Calculated properties

molybdenite (moly disulfide) [#194], defect pair of phosphorus incorporated on the sulfur sublattice and rhenium incorporated on the molybdenum sublattice, 2H polytype, at the measured lattice, charge 0, atom: Re with 5 S at 2.37 to 2.39 Å and 1 P at 2.42 Å, part of the defect | r2SCAN ΔSCF (remark: such values missed their lab check, which had only other elements; the frozen core may make Re's shifts too large) | core-level Re 4f binding-energy shift (relative to Re on Mo's site at charge +1) -0.69 eV | initial-state part of the Re 4f shift (relative to Re on Mo's site at charge +1) -0.72 eV | final-state (screening) part of the Re 4f shift (relative to Re on Mo's site at charge +1) 0.03 eV